Task: estimate the RPBE on rescaled PBEsol geometries result for a foreign Mo atom on the (111) crystal face of Ir (Fm-3m) (unreconstructed, with the B step (close-packed, with a triangular microfacet), on the vicinal (332) surface with terraces 12.5 Å wide, one Mo per 8.1 Å of step, with Mo as an adatom on the terrace, in an hcp hollow).
Answer: magnetic moment on the Mo atom 0.0 μ_B